According to MACE-MPA-0 (machine-learned potential), Ga<sub>2</sub>Cr<sub>5</sub>Hf (P-4m2) (remark: without LO-TO splitting) has a highest zone-center phonon frequency of 223 cm⁻¹. According to HSE, Cd<sub>2</sub>SiSeS<sub>3</sub> (P1) (on the lattice of Hg2SiSeS3) has a computed band gap of 2.79 eV. At the HSE level, CuHg2AlSe3S (Cm) shows a mean electron effective mass of 0.10 electron masses. At the PBEsol+D3(BJ) level, InCuSiO<sub>4</sub> (Imma) shows a computed smallest direct gap of 0.269 eV. At the r²SCAN+SOC level, SnCuSr (P4/nmm) shows a formation energy of -0.45 eV per atom. According to r²SCAN, SnPb<sub>4</sub>S<sub>3</sub>Te<sub>2</sub> (Imm2) (remark: doubtful: the cells may differ in a second way, such as a distortion that only some of them made, so their differences needn't come from the stated change) has a hole mass (harmonic mean over directions) of 0.119 m_e and a highest zone-centre vibration of the computed cell of 214.2 cm⁻¹. At the GGA-PBEsol level, RhYLi<sub>2</sub>O<sub>4</sub> (P2/m) shows an elastic Debye temperature of 471.2 K. According to TASK, Cd2Si2P3As (C2) has a mean electron effective mass of 0.35 electron masses.